Task: estimate the binary-encounter-Bethe (BEB) theory on G0W0 levels//ωB97X-D3(BJ) result for gaseous WO2H (name: hydridodioxotungsten) (remark: not checked against measurements).
Answer: total electron-impact ionization cross section at 70 eV 8.21 Å², total electron-impact ionization cross section at 100 eV 8.23 Å², total electron-impact ionization cross section at 200 eV 6.88 Å², total electron-impact ionization cross section at 500 eV 4.23 Å² and total electron-impact ionization cross section at 1000 eV 2.61 Å²

Q: What does binary-encounter-Bethe (BEB) theory on G0W0 levels//ωB97X-D3(BJ) give for gaseous InCl2(PH3) (name: dichloro(phosphine)indium) (remark: not checked against measurements)?
A: The total electron-impact ionization cross section at 70 eV is 16.6 Å², the total electron-impact ionization cross section at 100 eV is 15.8 Å², the total electron-impact ionization cross section at 200 eV is 12.2 Å², the total electron-impact ionization cross section at 500 eV is 7.13 Å² and the total electron-impact ionization cross section at 1000 eV is 4.32 Å².

Q: What does binary-encounter-Bethe (BEB) theory on G0W0 levels//ωB97X-D3(BJ) give for gaseous ZnHEt (name: ethylhydridozinc) (remark: not checked against measurements)?
A: The total electron-impact ionization cross section at 70 eV is 9.65 Å², the total electron-impact ionization cross section at 100 eV is 9.51 Å², the total electron-impact ionization cross section at 200 eV is 7.90 Å², the total electron-impact ionization cross section at 500 eV is 4.98 Å² and the total electron-impact ionization cross section at 1000 eV is 3.16 Å².

Task: estimate the binary-encounter-Bethe (BEB) theory on G0W0 levels//ωB97X-D3(BJ) result for gaseous Pt(CO)2(NCMe) (name: (acetonitrile)dicarbonylplatinum) (remark: not checked against measurements).
Answer: total electron-impact ionization cross section at 70 eV 19.2 Å², total electron-impact ionization cross section at 100 eV 19.1 Å², total electron-impact ionization cross section at 200 eV 15.8 Å², total electron-impact ionization cross section at 500 eV 9.58 Å² and total electron-impact ionization cross section at 1000 eV 5.89 Å²

Task: estimate the binary-encounter-Bethe (BEB) theory on G0W0 levels//ωB97X-D3(BJ) result for gaseous IrOI (name: iodooxoiridium) (remark: not checked against measurements; a ground state's spin is unsure; spin-contaminated).
Answer: total electron-impact ionization cross section at 70 eV 12.7 Å², total electron-impact ionization cross section at 100 eV 12.2 Å², total electron-impact ionization cross section at 200 eV 9.65 Å², total electron-impact ionization cross section at 500 eV 5.67 Å² and total electron-impact ionization cross section at 1000 eV 3.44 Å²

Task: estimate the binary-encounter-Bethe (BEB) theory on Hartree-Fock orbitals with an ωB97M-V threshold result for gaseous BMe3(OMe2) (name: (dimethyl ether)trimethylboron) (remark: not checked against measurements).
Answer: total electron-impact ionization cross section at 70 eV 18.5 Å², total electron-impact ionization cross section at 100 eV 18.1 Å², total electron-impact ionization cross section at 200 eV 14.4 Å², total electron-impact ionization cross section at 500 eV 8.42 Å² and total electron-impact ionization cross section at 1000 eV 5.10 Å²

Q: What does binary-encounter-Bethe (BEB) theory on G0W0 levels//ωB97X-D3(BJ) give for gaseous LaCl2(SMe) (name: dichloro(methanethiolato)lanthanum) (remark: not checked against measurements)?
A: The total electron-impact ionization cross section at 70 eV is 19.9 Å², the total electron-impact ionization cross section at 100 eV is 18.8 Å², the total electron-impact ionization cross section at 200 eV is 14.3 Å², the total electron-impact ionization cross section at 500 eV is 8.06 Å² and the total electron-impact ionization cross section at 1000 eV is 4.80 Å².

Q: What does binary-encounter-Bethe (BEB) theory on G0W0 levels//ωB97X-D3(BJ) give for gaseous CFI3 (name: fluorotriiodomethane) (remark: not checked against measurements)?
A: The total electron-impact ionization cross section at 70 eV is 18.5 Å², the total electron-impact ionization cross section at 100 eV is 17.3 Å², the total electron-impact ionization cross section at 200 eV is 13.0 Å², the total electron-impact ionization cross section at 500 eV is 7.32 Å² and the total electron-impact ionization cross section at 1000 eV is 4.37 Å².

Q: What does binary-encounter-Bethe (BEB) theory on G0W0 levels//ωB97X-D3(BJ) give for gaseous GaMe2(iPr) (name: isopropyldimethylgallium) (remark: not checked against measurements)?
A: The total electron-impact ionization cross section at 70 eV is 19.0 Å², the total electron-impact ionization cross section at 100 eV is 18.4 Å², the total electron-impact ionization cross section at 200 eV is 14.6 Å², the total electron-impact ionization cross section at 500 eV is 8.74 Å² and the total electron-impact ionization cross section at 1000 eV is 5.39 Å².

Q: What does binary-encounter-Bethe (BEB) theory on G0W0 levels//ωB97X-D3(BJ) give for gaseous Sb(SH) (name: (sulfanyl)antimony) (remark: not checked against measurements)?
A: The total electron-impact ionization cross section at 70 eV is 9.49 Å², the total electron-impact ionization cross section at 100 eV is 8.58 Å², the total electron-impact ionization cross section at 200 eV is 6.13 Å², the total electron-impact ionization cross section at 500 eV is 3.32 Å² and the total electron-impact ionization cross section at 1000 eV is 1.94 Å².

Task: estimate the binary-encounter-Bethe (BEB) theory on G0W0 levels//ωB97X-D3(BJ) result for gaseous SeH(SH) (name: hydrido(sulfanyl)selenium) (remark: not checked against measurements).
Answer: total electron-impact ionization cross section at 70 eV 9.12 Å², total electron-impact ionization cross section at 100 eV 8.42 Å², total electron-impact ionization cross section at 200 eV 6.18 Å², total electron-impact ionization cross section at 500 eV 3.41 Å² and total electron-impact ionization cross section at 1000 eV 2.01 Å²

Q: What does binary-encounter-Bethe (BEB) theory on G0W0 levels//ωB97X-D3(BJ) give for gaseous Si(NH2)(NMe2) (name: amido(dimethylamido)silicon) (remark: not checked against measurements)?
A: The total electron-impact ionization cross section at 70 eV is 15.0 Å², the total electron-impact ionization cross section at 100 eV is 14.4 Å², the total electron-impact ionization cross section at 200 eV is 11.2 Å², the total electron-impact ionization cross section at 500 eV is 6.48 Å² and the total electron-impact ionization cross section at 1000 eV is 3.90 Å².

Task: estimate the binary-encounter-Bethe (BEB) theory on G0W0 levels//ωB97X-D3(BJ) result for gaseous ZnCl(hmds) (name: (bis(trimethylsilyl)amido)chlorozinc) (remark: not checked against measurements).
Answer: total electron-impact ionization cross section at 70 eV 33.7 Å², total electron-impact ionization cross section at 100 eV 32.6 Å², total electron-impact ionization cross section at 200 eV 25.9 Å², total electron-impact ionization cross section at 500 eV 15.3 Å² and total electron-impact ionization cross section at 1000 eV 9.39 Å²

Task: estimate the binary-encounter-Bethe (BEB) theory on G0W0 levels//ωB97X-D3(BJ) result for gaseous V(O)Me2 (name: dimethyloxovanadium) (remark: not checked against measurements).
Answer: total electron-impact ionization cross section at 70 eV 12.2 Å², total electron-impact ionization cross section at 100 eV 12.0 Å², total electron-impact ionization cross section at 200 eV 9.83 Å², total electron-impact ionization cross section at 500 eV 5.93 Å² and total electron-impact ionization cross section at 1000 eV 3.64 Å²

Q: What does binary-encounter-Bethe (BEB) theory on G0W0 levels//ωB97X-D3(BJ) give for gaseous VH(OEt)3 (name: triethoxohydridovanadium) (remark: not checked against measurements)?
A: The total electron-impact ionization cross section at 70 eV is 27.2 Å², the total electron-impact ionization cross section at 100 eV is 27.0 Å², the total electron-impact ionization cross section at 200 eV is 22.1 Å², the total electron-impact ionization cross section at 500 eV is 13.3 Å² and the total electron-impact ionization cross section at 1000 eV is 8.12 Å².

Task: estimate the binary-encounter-Bethe (BEB) theory on G0W0 levels//ωB97X-D3(BJ) result for gaseous Sn(OAc)2 (name: bis(acetato)tin) (remark: not checked against measurements).
Answer: total electron-impact ionization cross section at 70 eV 19.2 Å², total electron-impact ionization cross section at 100 eV 19.2 Å², total electron-impact ionization cross section at 200 eV 15.8 Å², total electron-impact ionization cross section at 500 eV 9.54 Å² and total electron-impact ionization cross section at 1000 eV 5.85 Å²

Task: estimate the binary-encounter-Bethe (BEB) theory on G0W0 levels//ωB97X-D3(BJ) result for gaseous Sn(OMe)3 (name: trimethoxotin) (remark: not checked against measurements).
Answer: total electron-impact ionization cross section at 70 eV 18.6 Å², total electron-impact ionization cross section at 100 eV 18.3 Å², total electron-impact ionization cross section at 200 eV 14.8 Å², total electron-impact ionization cross section at 500 eV 8.82 Å² and total electron-impact ionization cross section at 1000 eV 5.38 Å²

Task: estimate the binary-encounter-Bethe (BEB) theory on G0W0 levels//ωB97X-D3(BJ) result for gaseous IrH2F2 (name: difluorodihydridoiridium) (remark: not checked against measurements).
Answer: total electron-impact ionization cross section at 70 eV 9.04 Å², total electron-impact ionization cross section at 100 eV 9.23 Å², total electron-impact ionization cross section at 200 eV 7.96 Å², total electron-impact ionization cross section at 500 eV 5.03 Å² and total electron-impact ionization cross section at 1000 eV 3.15 Å²

Task: estimate the binary-encounter-Bethe (BEB) theory on G0W0 levels//ωB97X-D3(BJ) result for gaseous MoOCl(OMe) (name: chloro(methoxo)oxomolybdenum) (remark: not checked against measurements).
Answer: total electron-impact ionization cross section at 70 eV 14.5 Å², total electron-impact ionization cross section at 100 eV 14.3 Å², total electron-impact ionization cross section at 200 eV 11.7 Å², total electron-impact ionization cross section at 500 eV 7.02 Å² and total electron-impact ionization cross section at 1000 eV 4.29 Å²

Task: estimate the binary-encounter-Bethe (BEB) theory on G0W0 levels//ωB97X-D3(BJ) result for gaseous AuMe(PMe3) (name: methyl(trimethylphosphine)gold) (remark: not checked against measurements).
Answer: total electron-impact ionization cross section at 70 eV 24.6 Å², total electron-impact ionization cross section at 100 eV 23.6 Å², total electron-impact ionization cross section at 200 eV 18.5 Å², total electron-impact ionization cross section at 500 eV 10.8 Å² and total electron-impact ionization cross section at 1000 eV 6.52 Å²

Q: What does binary-encounter-Bethe (BEB) theory on G0W0 levels//ωB97X-D3(BJ) give for gaseous WFCl4 (name: tetrachlorofluorotungsten) (remark: not checked against measurements)?
A: The total electron-impact ionization cross section at 70 eV is 19.0 Å², the total electron-impact ionization cross section at 100 eV is 18.5 Å², the total electron-impact ionization cross section at 200 eV is 14.6 Å², the total electron-impact ionization cross section at 500 eV is 8.58 Å² and the total electron-impact ionization cross section at 1000 eV is 5.20 Å².

Q: What does binary-encounter-Bethe (BEB) theory on G0W0 levels//ωB97X-D3(BJ) give for gaseous SiH3(CH2Ph) (name: (benzyl)silane) (remark: not checked against measurements)?
A: The total electron-impact ionization cross section at 70 eV is 21.4 Å², the total electron-impact ionization cross section at 100 eV is 20.5 Å², the total electron-impact ionization cross section at 200 eV is 15.9 Å², the total electron-impact ionization cross section at 500 eV is 9.15 Å² and the total electron-impact ionization cross section at 1000 eV is 5.50 Å².

Q: What does binary-encounter-Bethe (BEB) theory on G0W0 levels//ωB97X-D3(BJ) give for gaseous Co(acac)2 (name: bis(acetylacetonato)cobalt) (remark: not checked against measurements)?
A: The total electron-impact ionization cross section at 70 eV is 34.6 Å², the total electron-impact ionization cross section at 100 eV is 34.6 Å², the total electron-impact ionization cross section at 200 eV is 28.9 Å², the total electron-impact ionization cross section at 500 eV is 17.8 Å² and the total electron-impact ionization cross section at 1000 eV is 11.0 Å².

Q: What does binary-encounter-Bethe (BEB) theory on G0W0 levels//ωB97X-D3(BJ) give for gaseous AsMe2(OtBu) (name: (tert-butoxy)dimethylarsine) (remark: not checked against measurements)?
A: The total electron-impact ionization cross section at 70 eV is 24.2 Å², the total electron-impact ionization cross section at 100 eV is 23.4 Å², the total electron-impact ionization cross section at 200 eV is 18.3 Å², the total electron-impact ionization cross section at 500 eV is 10.7 Å² and the total electron-impact ionization cross section at 1000 eV is 6.43 Å².

Task: estimate the binary-encounter-Bethe (BEB) theory on G0W0 levels//ωB97X-D3(BJ) result for gaseous GeCl2(OH2) (name: aquadichlorogermanium) (remark: not checked against measurements).
Answer: total electron-impact ionization cross section at 70 eV 13.1 Å², total electron-impact ionization cross section at 100 eV 12.5 Å², total electron-impact ionization cross section at 200 eV 9.62 Å², total electron-impact ionization cross section at 500 eV 5.51 Å² and total electron-impact ionization cross section at 1000 eV 3.30 Å²

Task: estimate the binary-encounter-Bethe (BEB) theory on G0W0 levels//ωB97X-D3(BJ) result for gaseous ScI2(OH) (name: hydroxodiiodoscandium) (remark: not checked against measurements).
Answer: total electron-impact ionization cross section at 70 eV 16.7 Å², total electron-impact ionization cross section at 100 eV 15.5 Å², total electron-impact ionization cross section at 200 eV 11.6 Å², total electron-impact ionization cross section at 500 eV 6.57 Å² and total electron-impact ionization cross section at 1000 eV 3.93 Å²

Task: estimate the binary-encounter-Bethe (BEB) theory on G0W0 levels//ωB97X-D3(BJ) result for gaseous TaF2Cl2 (name: dichlorodifluorotantalum) (remark: not checked against measurements).
Answer: total electron-impact ionization cross section at 70 eV 13.0 Å², total electron-impact ionization cross section at 100 eV 12.9 Å², total electron-impact ionization cross section at 200 eV 10.6 Å², total electron-impact ionization cross section at 500 eV 6.44 Å² and total electron-impact ionization cross section at 1000 eV 3.96 Å²

Task: estimate the binary-encounter-Bethe (BEB) theory on G0W0 levels//ωB97X-D3(BJ) result for gaseous GeH2I (name: iodogermyl radical) (remark: not checked against measurements).
Answer: total electron-impact ionization cross section at 70 eV 10.2 Å², total electron-impact ionization cross section at 100 eV 9.19 Å², total electron-impact ionization cross section at 200 eV 6.56 Å², total electron-impact ionization cross section at 500 eV 3.55 Å² and total electron-impact ionization cross section at 1000 eV 2.08 Å²

Q: What does binary-encounter-Bethe (BEB) theory on G0W0 levels//ωB97X-D3(BJ) give for gaseous RuCl(CO) (name: carbonylchlororuthenium) (remark: not checked against measurements; a ground state's spin is unsure)?
A: The total electron-impact ionization cross section at 70 eV is 12.5 Å², the total electron-impact ionization cross section at 100 eV is 12.2 Å², the total electron-impact ionization cross section at 200 eV is 9.87 Å², the total electron-impact ionization cross section at 500 eV is 5.90 Å² and the total electron-impact ionization cross section at 1000 eV is 3.61 Å².

Task: estimate the binary-encounter-Bethe (BEB) theory on G0W0 levels//ωB97X-D3(BJ) result for gaseous AsI2 (name: arsenic diiodide) (remark: not checked against measurements).
Answer: total electron-impact ionization cross section at 70 eV 15.2 Å², total electron-impact ionization cross section at 100 eV 13.7 Å², total electron-impact ionization cross section at 200 eV 9.76 Å², total electron-impact ionization cross section at 500 eV 5.27 Å² and total electron-impact ionization cross section at 1000 eV 3.09 Å²

Task: estimate the binary-encounter-Bethe (BEB) theory on G0W0 levels//ωB97X-D3(BJ) result for gaseous SnCl3 (name: tin trichloride) (remark: not checked against measurements).
Answer: total electron-impact ionization cross section at 70 eV 14.0 Å², total electron-impact ionization cross section at 100 eV 13.2 Å², total electron-impact ionization cross section at 200 eV 9.93 Å², total electron-impact ionization cross section at 500 eV 5.59 Å² and total electron-impact ionization cross section at 1000 eV 3.32 Å²

Task: estimate the binary-encounter-Bethe (BEB) theory on G0W0 levels//ωB97X-D3(BJ) result for gaseous AlCl(NHMe) (name: chloro(methylamido)aluminium) (remark: not checked against measurements).
Answer: total electron-impact ionization cross section at 70 eV 12.4 Å², total electron-impact ionization cross section at 100 eV 11.7 Å², total electron-impact ionization cross section at 200 eV 9.00 Å², total electron-impact ionization cross section at 500 eV 5.14 Å² and total electron-impact ionization cross section at 1000 eV 3.08 Å²